Calculations on an O atom (bonded to 1 In, 1 Ga and 1 Zn; 3.17 Å from the defect) at an O vacancy (charge 0; the missing O was bonded to 1 In and 3 Zn; nearest metals In at 1.6 Å, Zn at 1.8 Å, Zn at 2.2 Å, Zn at 2.6 Å and In at 3.2 Å) in amorphous InGaZnO₄ (a-InGaZnO₄) with r²SCAN (remark: such values missed their lab check; a learned potential made the glass) yield a ¹⁷O C_Q of 3.98 MHz and a quadrupole asymmetry parameter η of 0.81.